First-principles data

[DFT (r2SCAN)] InGaZnO4 (amorphous, low density, 5.53 g/cm³), Zn atom (bonded to 4 O; 2.86 Å from the defect) at interstitial H (charge -1; as H on metal; nearest metals Zn at 1.6 Å, Zn at 1.7 Å, Zn at 2.5 Å, Zn at 2.9 Å and Zn at 3.1 Å) (remark: such values missed their lab check; a learned potential made the glass; usually not the lowest form at this charge; includes a lasting rearrangement of the glass): nuclear quadrupole coupling constant C_Q of ⁶⁷Zn = 19.7 MHz, asymmetry parameter of the nuclear quadrupole interaction = 0.59